1. GeSi3O8 [C2, No. 5], biaxially strained by +4.5% in the (001) plane: PBE a-axis lattice constant 7.508 Å, lattice constant b 7.500 Å, cell length c 7.089 Å, mass per unit volume 2.370 g/cm³, mean nearest-neighbour (NN) spacing 1.649 Å, shortest Si nearest-neighbour distance 1.632 Å
2. Cu3Cr4LaO12 [Immm, No. 71]: PBE+U a-axis lattice constant 7.434 Å, lattice constant b 7.450 Å, cell length c 7.453 Å
3. NbCrCSi [R3m, No. 160], biaxially strained by -2% in the (0001) plane: PBEsol a-axis lattice constant 2.910 Å, cell length c 19.48 Å, mass per unit volume 6.449 g/cm³, mean nearest-neighbour (NN) spacing 2.153 Å, shortest Nb nearest-neighbour distance 2.162 Å, d_max from Nb to its first coordination shell 2.162 Å
4. TiZr2Pb3O9 [Cm, No. 8], under uniaxial strain of +1.5% in the [001] direction: PBE a-axis lattice constant 10.19 Å, lattice constant b 5.820 Å, cell length c 7.279 Å, mass per unit volume 7.666 g/cm³, mean nearest-neighbour (NN) spacing 2.073 Å, shortest Zr nearest-neighbour distance 2.007 Å